First-principles data

We ran rev-vdW-DF2 on Au2GeSSe2 (space group Cmc21, #36) and found that its orientationally averaged effective hole mass (harmonic average) is 0.764 m_0.
We ran r2SCAN+rVV10 on InGa2Te2Se (space group Cm, #8) and found that its orientationally averaged effective hole mass (harmonic average) is 0.611 m_0.
We ran DFT (LDA) on ordered In0.5Al0.25Ga0.25S (space group P1, #1) and found that its orientationally averaged effective hole mass (harmonic average) is 0.433 m_0.
We ran DFT-PBEsol on YScIn2N4 (space group R3m, #160) and found that its orientationally averaged effective hole mass (harmonic average) is 0.417 m_0, its polycrystalline shear modulus in the Voigt-Reuss-Hill approximation is 107.2 GPa, its VRH-averaged elastic modulus E is 268.8 GPa, its elastic modulus C11 is 346.0 GPa and its elastic modulus C12 is 110.1 GPa.
We ran r2SCAN+D3(BJ)-ATM on Li3VS2Se2 (space group Cmm2, #35) (remark: doubtful) and found that its orientationally averaged effective hole mass (harmonic average) is 1.568 m_0.
When LiYPdSi (space group F-43m, #216) is calculated with WC, the orientationally averaged effective hole mass (harmonic average) is 0.273 m_0.
We ran DFT-r2SCAN on Cd4PbS4Se (space group R3m) and found that its orientationally averaged effective hole mass (harmonic average) is 0.462 m_0.
When Rb2YScS4 (space group P2/m, #10) is calculated with DFT-PBEsol, the orientationally averaged effective hole mass (harmonic average) is 0.504 m_0, the polycrystalline shear modulus in the Voigt-Reuss-Hill approximation is 30.33 GPa, the VRH-averaged elastic modulus E is 75.44 GPa, the largest normal-mode wavenumber at the simulation cell's Brillouin-zone center is 294.1 cm-1, the polycrystalline Poisson's ratio ν (Hill average) is 0.244 and the vL (polycrystal) is 4.986 km/s.
When NaCaBi (space group F-43m, #216) is calculated with MS2, the orientationally averaged effective hole mass (harmonic average) is 1.436 m_0.
We ran MS1 on SnHgSeTe (space group P63mc, #186) and found that its orientationally averaged effective hole mass (harmonic average) is 0.328 m_0.
When In3Al2P5 (space group I-4m2) is calculated with TASK, the orientationally averaged effective hole mass (harmonic average) is 0.314 m_0.
We ran DFT-PBEsol on ordered Ge0.25Si0.75 (space group P-4m2, #115) (at 1.5 GPa) (remark: doubtful: the gap is so narrow that the bands may be inverted) and found that its orientationally averaged effective hole mass (harmonic average) is 0.189 m_0.
We ran DFT-r2SCAN on scandium niobate (ScNbO4) (space group C2/m, #12) (remark: doubtful) and found that its orientationally averaged effective hole mass (harmonic average) is 5.706 m_0.
When HgZn2SeTe2 (space group Imm2) is calculated with DFT-PBEsol, the orientationally averaged effective hole mass (harmonic average) is 0.086 m_0, the polycrystalline shear modulus in the Voigt-Reuss-Hill approximation is 21.14 GPa, the VRH-averaged elastic modulus E is 55.72 GPa, the polycrystalline Poisson's ratio ν (Hill average) is 0.318 and the vL (polycrystal) is 3.469 km/s.
We ran DFT-r2SCAN on LaTlO3 (space group P63/mmc, #194) (remark: doubtful) and found that its orientationally averaged effective hole mass (harmonic average) is 3.658 m_0.
We ran r2SCAN+rVV10 on Lu2CrO6 (space group I-42m, #121) and found that its orientationally averaged effective hole mass (harmonic average) is 2.180 m_0.
When ordered Ba0.25Sr0.25Ca0.5S2 (space group P2, #3) is calculated with SOGGA, the orientationally averaged effective hole mass (harmonic average) is 0.604 m_0, the polycrystalline shear modulus in the Voigt-Reuss-Hill approximation is 17.22 GPa, the VRH-averaged elastic modulus E is 45.85 GPa, the largest normal-mode wavenumber at the simulation cell's Brillouin-zone center is 457.3 cm-1, the polycrystalline Poisson's ratio ν (Hill average) is 0.331 and the vL (polycrystal) is 4.619 km/s.
When RbClF2 (space group C2/m, #12) is calculated with DFT-r2SCAN (remark: doubtful), the orientationally averaged effective hole mass (harmonic average) is 5.890 m_0.
When Cs2KAl3Bi3H3 (space group R3) is calculated with TM, the orientationally averaged effective hole mass (harmonic average) is 0.121 m_0.
When Cs2Rb2OIBr (space group I4mm) is calculated with DFT-r2SCAN (remark: doubtful), the orientationally averaged effective hole mass (harmonic average) is 1.501 m_0.
We ran TM on ordered MgSn0.5Ge0.5As2 (space group I-4, #82) and found that its orientationally averaged effective hole mass (harmonic average) is 0.201 m_0.
We ran DFT (LDA) on ScInAl2N4 (space group C2/m) (remark: doubtful) and found that its orientationally averaged effective hole mass (harmonic average) is 0.531 m_0.
When Cs3RbAu2HCl (space group Pm, #6) is calculated with HISS, the orientationally averaged effective hole mass (harmonic average) is 0.854 m_0, the polycrystalline shear modulus in the Voigt-Reuss-Hill approximation is 5.10 GPa, the VRH-averaged elastic modulus E is 13.08 GPa, the largest normal-mode wavenumber at the simulation cell's Brillouin-zone center is 463.6 cm-1, the mixing enthalpy with respect to P2/m Cs4Au2HCl and P2/m Rb4Au2HCl is 4.610 meV atom⁻¹ and the polycrystalline Poisson's ratio ν (Hill average) is 0.282.
We ran DFT-r2SCAN on ordered Mg0.25Zn0.25Hg0.5S (space group Cm, #8) and found that its orientationally averaged effective hole mass (harmonic average) is 0.321 m_0, its polycrystalline shear modulus in the Voigt-Reuss-Hill approximation is 19.13 GPa, its VRH-averaged elastic modulus E is 52.07 GPa, its polycrystalline Poisson's ratio ν (Hill average) is 0.361 and its vL (polycrystal) is 4.005 km/s.